Calculations on CsAgCdO2 (#13) with r²SCAN+rVV10 yield a bulk modulus B0 of 36 GPa.
With DFT (r2SCAN), we obtain for AgCu3Ge4O12 (#10) an E_f of -1.28 eV per atom.